Simulation summary

mBJ predicts that c-boron monophosphide has a reciprocal of the direction-averaged inverse hole effective mass of 0.322 m_0 and a median of the optical transition energies of 6.807 eV.
vdW-DF predicts that a two-dimensional (2D) nanosheet of Ni2AsSe2 (two layers, turned 180°, Se over As) has a WF of 5.30 eV.
MACE-MPA-0 (machine-learned potential) gives monoclinic CrTiLiNaSe4 (space group P2/m) (1 + 1 superlattice) an average volume per atom of 20.2 Å³ per atom.
PBEsol+D3 predicts that monoclinic Al2SeSBrCl (space group Pm) (1 + 1 superlattice) has a strong-absorption edge at α = 10 × 10⁴ cm⁻¹ of 4.263 eV, a spectral reflectance at 589 nm of 14.67 %, a refractive index at a wavelength of 589 nm of 2.241, an imaginary part of the refractive index at 589 nm of 0.000, a refractive index at a wavelength of 193 nm of 2.027 and an imaginary part of the refractive index at 193 nm of 1.337.